Simulation summary

Compound & Symmetry & Case & Method & Result \\
\hline
CrNbC$_{2}$(11-20) surface & P-6m2 & 5.8 Å film & MACE-MPA-0 (machine-learned potential) & surface energy 2.1 J/m² \\
GeSi7 & Cm & - & DFT-PBEsol & cell length a 14.34 Å; b 3.849 Å; unit-cell parameter c 6.652 Å; mass per unit volume 2.749 g/cm3; mean distance to the closest neighbouring atom 2.353 Å; average bond length from Ge to its 4 closest atoms 2.386 Å \\
Ga$_{2}$AlAs$_{2}$Sb(11-20) surface & P3m1 & 8.2 Å film & DFT-HSE06 & calculated bandgap 1.5 eV \\
RuNi(11-20) surface & R-3m & 5.2 Å film & DFT-PBE & average DOS within approximately ±0.2 eV of the Fermi level 2.163 states/eV per atom \\